Simulation summary

* TiVInC [P63mc], neutral C vacancy, 32-atom cell: PBEsol DOS near EF (about ±0.4 eV) 0.660 states/eV per atom, spin polarization ratio near the Fermi energy 2.47 %, total spin moment ms of the cell 2.465 μ_B, maximum local spin moment 0.530 μ_B
* Ta₃W₃C₂N₄ [P3m1, No. 156], vanadium substitutional on W (site 2 of 3), doped with 16.7% vanadium: HSE06 DOS near EF (about ±0.4 eV) 0.139 states/eV per atom